Formula  Case  Method  Remark  O 1s binding energy relative to the average for oxygen in the defect-free film [eV]
amorphous InGaZnO4 of low density (5.24 g/cm³)  O atom (of a hydroxyl; neighbours In at 2.13 Å (which has 5 O), In at 2.19 Å (6 O); H at 0.987 Å; 0.99 Å from the defect) at interstitial H (charge +1; as a hydroxyl; nearest metals In at 2.6 Å, In at 2.6 Å, In at 2.9 Å, Ga at 3.1 Å and In at 3.1 Å)  HSE06 ΔSCF on r2SCAN geometries  a learned potential made the glass; without the cell's charged background, about 0.2 eV higher per unit of positive charge  0.96